HSE06@PBE gives Ga2Al2Sb3As [Cm] a calculated energy gap of 0.8 eV. Experiment gives FeTe2 (Pnnm) a band gap of 0.92 eV (thermal gap). SCAN predicts that frohbergite (iron ditelluride) has a calculated energy gap of 0.5 eV. DFT-r2SCAN predicts that HfNbSi2O8 [P2] (uniaxial ε_[100] = -3.6%, ε⊥ = 0) has a calculated energy gap of 0.0 eV. As measured, unstrained NaF (rock-salt, Fm-3m) has a band gap of 12.0 eV (approximate). PBE+D3 predicts that sodium fluoride [Fm-3m] (at the lattice parameters of AgF) has a calculated energy gap of 5.2 eV.